Within r²SCAN+SOC, Zr2Co3Ni in R-3m is found to have a D(E) averaged from about 0.2 eV below to about 0.2 eV above E_F of 1.222 states/eV per atom.